Formula & Space group & Functional & Onset of direct absorption at 1 per μm [eV] & Theoretical onset above band gap [eV] & Onset of direct absorption at 10 per μm [eV] & Direct absorption at 589 nm [per μm] & Efficiency of an ideal solar cell 0.5 μm thick by direct absorption [%] \\
\hline
CoTiTeO$_{6}$ & P-31c & r²SCAN+U shifted to the HSE06 gap & 3.71 & 0.24 & 3.80 & 0.00 & 0.6 \\